Mg3H2Cl4 [I4/mmm] by DFT-LDA -> electron band mass 0.63 m0
ordered Cd₀.₅Zn₀.₅Cl₂ [C2/m] by GLLB-SC -> electron band mass 0.43 m0